First-principles data

r2SCAN+rVV10//rev-vdW-DF2 predicts that cleavage of iodine from surface-bound SiBrI2, with SiBrI and I both staying adsorbed, on NbSi2(10-12) terminated by silicon (remark: not checked against measurements) has a reaction energy with each species adsorbed separately of -0.65 eV.

optB88-vdW//rev-vdW-DF2 predicts that the reaction Mo(N(CH3)2)3(NH3)* → Mo(N(CH3)2)2(NH3)* + N(CH3)2* on Mo/N-terminated β-Mo2N(001) (remark: this method puts whole depositions too far uphill) has a reaction energy with each species adsorbed separately of -0.92 eV.

r2SCAN+rVV10 predicts that the reaction Si-N + H2S → Si-SH + H-N of one molecule with one Si-N bond in glassy Si3N4 (representative scissile bond of 1.65 Å, attacked Si center 4-fold coordinated by N, departing N 2-fold by Si with a bond angle of 129°) (remark: this method missed its lab check on reaction energies; a learned potential made the glass; other bonds change too; the attacked bond doesn't fully break) has a product-state energy with the free molecule plus empty glass as the zero of energy (negative = more stable) of 2.38 eV.

RPBE//rev-vdW-DF2 predicts that SiHN(CH3)2* dissociation to N(CH3)2* and SiH* on the Si termination of ZrSi2(021) (c < a < b setting) (remark: not checked against measurements) has a reaction energy with each species adsorbed separately of -0.45 eV.

r2SCAN+rVV10//rev-vdW-DF2 predicts that the loss of one H atom from adsorbed Si2H6 to the Mo(110) surface, leaving SiH3SiH2* and H*, at a (CH3)3CN precoverage of 2.9 per nm² (surface cell area 1.75 nm²) (remark: not checked against measurements; it may split as it lands; an adsorbed state may be short-lived) has a reaction energy with each species adsorbed separately of -3.10 eV.

RPBE//rev-vdW-DF2 predicts that the surface reaction SiFI3* → SiI3* + F* on the Si-terminated PtSi(011) surface (axes b < a < c) (remark: not checked against measurements; a pose with a barely broken bond is lower) has a reaction energy with each species adsorbed separately of -1.47 eV.

r2SCAN+rVV10 predicts that the reaction H2O(g) → OH* + H* (dissociative adsorption) at two neighbouring rebonded atoms at a step's foot (bare Si and bare Si) on adsorbate-free Si(001)-2×1 with SB steps in the rebonded configuration (4.73 nm² surface cell) (remark: not checked against measurements; a structure isn't fully relaxed; the steps were kept buckled, though a level form with spins is lower in some methods) has a reaction energy from separated reactants to product of -2.91 eV.

ωB97M-V//r2SCAN+rVV10 gives the ligand transfer F* + Hacac → acac* + HF, which hands acac to a top Al atom (originally bonded to 4 F and 2 O) on AlOF in the amorphous phase (1.39 nm² surface cell) (remark: not checked against measurements; one site of one small amorphous model; other bonds change too; the product has a lower form; the starting site has a lower form) an E_rxn, isolated reactants to isolated products of 0.13 eV.